According to r²SCAN+rVV10, barium nickel germanide (Ba2Ni2Ge) in R-3m has a width of hyperbolic range of 0.00 eV and a mean interband ε2 from 800 to 2500 nm of 18. According to r²SCAN+rVV10, Cs2K5O2Br3 in I4/mmm has a mean Bader charge (Cs) of 0.78 e, a mean Bader charge (K) of 0.80 e, a mean Bader charge (O) of -1.50 e and a mean Bader charge (Br) of -0.84 e. At the r²SCAN level, lanthanum rhodium platinum germanide (La3Rh2Pt2Ge4) in Immm shows a nearest neighbours (Rh–Ge) of 2.46 Å, a nearest neighbours (Pt–Ge) of 2.50 Å and a nearest neighbours (La–Ge) of 3.22 Å. According to r²SCAN, lanthanum yttrium germanide (LaY2Ge4) in Immm has an electrons per atom (filled shells, Ge 4s) of 1.3, a band centre from the Fermi level (filled shells, Ge 4s) of -8.92 eV, an electrons per atom (filled shells, Ge 4p) of 2.8 and a band centre from the Fermi level (filled shells, Ge 4p) of -3.05 eV. According to r²SCAN+rVV10, SbI2F6 in P-1 has a mean Bader basin volume (Sb) of 8.2 Å³, a mean Bader basin volume (I) of 35.4 Å³ and a mean Bader basin volume (F) of 15.8 Å³. According to r²SCAN, fcc titanium has a net magnetic moment of 0.00 μB/atom. At the r²SCAN+rVV10 level, RbCa2Br5 in Immm shows an electron density of states mass of 0.93 m_e, an effective density of conduction states at 300 K of 2.2e+19 per cm³, a distance to the next conduction band of 0.19 eV, a hole mass of 6.3 m_e, a hole density of states mass of 8.3 m_e and an effective density of valence states at 300 K of 6e+20 per cm³. According to r²SCAN, BaSrCu3CmO7 in Pmm2 has a net moment of 0.00 μB per formula unit. According to r²SCAN, α-Na2CuP2O7 has an electron density of states mass of 8.2 m_e, an effective density of conduction states at 300 K of 5.9e+20 per cm³, a distance to the next conduction band of its spin of 0.00 eV, a distance to the conduction bottom of the other spin of 3.09 eV, a hole mass of 43 m_e and a hole density of states mass of 15 m_e. According to r²SCAN, LaFe2SiP in I4mm has an electrons per atom (filled shells, Si 3p) of 3.0, a band centre from the Fermi level (filled shells, Si 3p) of -3.22 eV, an electrons per atom (filled shells, P 3p) of 3.8 and a band centre from the Fermi level (filled shells, P 3p) of -4.33 eV. At the r²SCAN+rVV10 level, PbEu2S3 in P-3m1 shows an electrons per atom (filled shells, Pb 6s) of 1.9, a band centre from the Fermi level (filled shells, Pb 6s) of -8.58 eV, an electrons per atom (filled shells, Pb 6p) of 1.5, an electrons per atom (filled shells, Eu 5d) of 1.4, an electrons per atom (filled shells, Eu 4f) of 6.9 and a band centre from the Fermi level (filled shells, Eu 4f) of -0.29 eV. According to r²SCAN, the Y-Ir-Au-Ga compound Y2Ir3AuGa4 in P-4m2 has a volume of 18.2 Å³/atom. At the r²SCAN level, CuAu4Si in P-1 shows a plasma frequency of 5.12 eV, a rms Fermi velocity of 8.00 ×10⁵ m/s, a resistivity times mean free path of 15.7 ×10⁻¹⁶ Ω m², a lowest plasma frequency of 4.12 eV, a highest plasma frequency of 6.20 eV and a resistivity times mean free path along best axis of 11.2 ×10⁻¹⁶ Ω m². At the r²SCAN+rVV10 level, C2H8Cl3CuN in C2/c shows an electrons per atom (filled shells, C 2p) of 3.1, a band centre from the valence band top (filled shells, C 2p) of -5.19 eV, an electrons per atom (filled shells, Cl 3p) of 5.6 and a band centre from the valence band top (filled shells, Cl 3p) of -2.07 eV. According to r²SCAN, ZnPtTeO6 in P4_2nm has a shear modulus of 82.8 GPa, a Young's modulus of 219 GPa, a Poisson ratio of 0.32, a density of 8.13 g/cm³, a hydrostatic bulk modulus of 206 GPa and a universal anisotropy index of 3.5. At the r²SCAN level, the Ba-Pt-Zn compound Ba2PtZn2 in C2/m shows a mean Bader charge (Ba) of 1.16 e, a mean Bader charge (Pt) of -1.43 e and a mean Bader charge (Zn) of -0.44 e. According to r²SCAN, Nb2WMo2 in Cmcm has a mean Bader charge (Nb) of 0.64 e, a mean Bader charge (W) of -0.61 e and a mean Bader charge (Mo) of -0.33 e. According to r²SCAN, the Fe-Pt-Au compound Fe2Pt9Au in P4/mmm has a magnetisation of 0.64 T and a spin polarisation at Fermi level of -6 %. At the r²SCAN level, vanadium manganese boride (VMnB2) in Pnma shows a largest spin moment within a sphere of 1.65 μB and a best other order less best altermagnet of -1.0 meV per magnetic atom. At the r²SCAN+U level, nickel manganese platinum oxide (Ni2MnPtO8) in P2/m shows a formation energy of -0.95 eV/atom. According to r²SCAN, Ni4Zn9 in I-43m has a states at the Fermi level of 0.57 per eV per atom. According to r²SCAN, LaPO4 in Pnma has a nearest neighbours (P–O) of 1.53 Å and a nearest neighbours (La–O) of 2.45 Å. According to r²SCAN, LaAg5 in P6/mmm has a field gradient Vzz (La) of -1.52 ×10²¹ V/m², a field gradient's asymmetry (La) of 0.00, a quadrupole coupling size (La) of 7.57 MHz and a highest NQR line (La) of 1.62 MHz. According to r²SCAN, the Mg-Pd-Ag-Al compound MgPdAgAl in F-43m has an absorption of a small sphere in water (400 to 700 nm) of 30 μm²/μm³ and an absorption of a small sphere in water (700 to 1350 nm) of 0.98 μm²/μm³.